With r2SCAN+rVV10, we obtain for stannite Cu$_2$MnGeTe$_4$ an EFG V$_{zz}$ (Cu) of -0.58 ×10²¹ V/m², an asymmetry parameter of the electric field gradient at Cu of 0.02, a Cu quadrupolar coupling magnitude of 3.08 MHz, a highest Cu NQR frequency of 1.54 MHz, an EFG V$_{zz}$ (Mn) of 1.33 ×10²¹ V/m² and an asymmetry parameter of the electric field gradient at Mn of 0.01. With DFT-r2SCAN, we obtain for CaBe2Ge2 (space group P4/nmm) an EFG V$_{zz}$ (Ca) of 1.34 ×10²¹ V/m², an asymmetry parameter of the electric field gradient at Ca of 0.00, a Ca quadrupolar coupling magnitude of 1.32 MHz and a highest Ca NQR frequency of 0.283 MHz. With DFT-r2SCAN, we obtain for ZrFe4Pd (space group F-43m) an EFG V$_{zz}$ (Zr) of 0.00 ×10²¹ V/m², an EFG V$_{zz}$ (Fe) of -5.79 ×10²¹ V/m², an asymmetry parameter of the electric field gradient at Fe of 0.00 and an EFG V$_{zz}$ (Pd) of 0.00 ×10²¹ V/m². Calculations on Sr$_5$Pd$_2$Ag$_2$ intermetallic (space group Cmce) with DFT-r2SCAN yield an EFG V$_{zz}$ (Pd) of -6.26 ×10²¹ V/m², an asymmetry parameter of the electric field gradient at Pd of 0.27, a Pd quadrupolar coupling magnitude of 99.9 MHz, a highest Pd NQR frequency of 29.6 MHz, an EFG V$_{zz}$ (Ag) of 1.35 ×10²¹ V/m² and an asymmetry parameter of the electric field gradient at Ag of 0.78. With r2SCAN+rVV10, we obtain for RbYbGaTe$_3$ (rubidium ytterbium gallium telluride) (space group Cmcm) an EFG V$_{zz}$ (Rb) of 0.34 ×10²¹ V/m², an asymmetry parameter of the electric field gradient at Rb of 0.12, a Rb quadrupolar coupling magnitude of 1.10 MHz, a highest Rb NQR frequency of 0.550 MHz, an EFG V$_{zz}$ (Ga) of 4.85 ×10²¹ V/m² and an asymmetry parameter of the electric field gradient at Ga of 0.93. With DFT-r2SCAN, we obtain for Ni$_2$Pt$_3$Au intermetallic (space group P4/mmm) an EFG V$_{zz}$ (Ni) of 2.91 ×10²¹ V/m², an asymmetry parameter of the electric field gradient at Ni of 0.00, a Ni quadrupolar coupling magnitude of 11.4 MHz and a highest Ni NQR frequency of 5.70 MHz. Calculations on Ba9Sn3N2 (space group P-3m1) with DFT-r2SCAN yield an EFG V$_{zz}$ (N) of 0.06 ×10²¹ V/m², an asymmetry parameter of the electric field gradient at N of 0.00, a N quadrupolar coupling magnitude of 0.032 MHz and a highest N NQR frequency of 0.024 MHz. With DFT-r2SCAN, we obtain for SrAgGa$_2$Sn intermetallic (space group Imm2) an EFG V$_{zz}$ (Sn) of -6.16 ×10²¹ V/m² and an asymmetry parameter of the electric field gradient at Sn of 0.07. Calculations on SrYCuSe$_2$S (space group Cmcm) with DFT-r2SCAN yield an EFG V$_{zz}$ (Sr) of 1.75 ×10²¹ V/m², an asymmetry parameter of the electric field gradient at Sr of 0.79, a Sr quadrupolar coupling magnitude of 12.9 MHz, a highest Sr NQR frequency of 2.04 MHz, an EFG V$_{zz}$ (Y) of 0.56 ×10²¹ V/m² and an asymmetry parameter of the electric field gradient at Y of 0.69. Calculations on TiK2I2Br4 (space group No. 12) with r2SCAN+rVV10 yield an EFG V$_{zz}$ (Br) of 16.9 ×10²¹ V/m², an asymmetry parameter of the electric field gradient at Br of 0.17, a Br quadrupolar coupling magnitude of 126 MHz and a highest Br NQR frequency of 63.5 MHz. With DFT-r2SCAN, we obtain for Mg$_4$ZrAg intermetallic (space group P4/mmm) an EFG V$_{zz}$ (Zr) of 5.32 ×10²¹ V/m², an asymmetry parameter of the electric field gradient at Zr of 0.00, a Zr quadrupolar coupling magnitude of 22.6 MHz, a highest Zr NQR frequency of 6.79 MHz, an EFG V$_{zz}$ (Ag) of -0.92 ×10²¹ V/m² and an asymmetry parameter of the electric field gradient at Ag of 0.00. With r2SCAN+rVV10, we obtain for PdPt3In2Te6 (space group P-3m1) an EFG V$_{zz}$ (Pd) of 1.69 ×10²¹ V/m², an asymmetry parameter of the electric field gradient at Pd of 0.00, a Pd quadrupolar coupling magnitude of 26.9 MHz, a highest Pd NQR frequency of 8.07 MHz, an EFG V$_{zz}$ (In) of -3.08 ×10²¹ V/m² and an asymmetry parameter of the electric field gradient at In of 0.00. Calculations on ScPt6Sn (space group P4/mmm) with DFT-r2SCAN yield an EFG V$_{zz}$ (Sc) of 0.06 ×10²¹ V/m², an asymmetry parameter of the electric field gradient at Sc of 0.00, a Sc quadrupolar coupling magnitude of 0.310 MHz, a highest Sc NQR frequency of 0.066 MHz, an EFG V$_{zz}$ (Sn) of 1.70 ×10²¹ V/m² and an asymmetry parameter of the electric field gradient at Sn of 0.00. With DFT-r2SCAN, we obtain for Nb$_2$C (niobium carbide) (space group P-3m1) an EFG V$_{zz}$ (Nb) of -2.82 ×10²¹ V/m², an asymmetry parameter of the electric field gradient at Nb of 0.00, a Nb quadrupolar coupling magnitude of 21.8 MHz, a highest Nb NQR frequency of 3.64 MHz and an EFG V$_{zz}$ (C) of -0.02 ×10²¹ V/m². With r2SCAN+rVV10, we obtain for NaBaBSe$_3$ (space group C2/m) an EFG V$_{zz}$ (Ba) of 2.92 ×10²¹ V/m², an asymmetry parameter of the electric field gradient at Ba of 0.19, a Ba quadrupolar coupling magnitude of 16.6 MHz, a highest Ba NQR frequency of 8.37 MHz, an EFG V$_{zz}$ (B) of 2.23 ×10²¹ V/m² and an asymmetry parameter of the electric field gradient at B of 0.03. Calculations on Cd(OH)Cl (space group P63mc) with r2SCAN+rVV10 yield an EFG V$_{zz}$ (Cd) of 8.34 ×10²¹ V/m², an asymmetry parameter of the electric field gradient at Cd of 0.00, an EFG V$_{zz}$ (O) of 9.29 ×10²¹ V/m², an asymmetry parameter of the electric field gradient at O of 0.00, an O quadrupolar coupling magnitude of 5.75 MHz and a highest O NQR frequency of 1.72 MHz.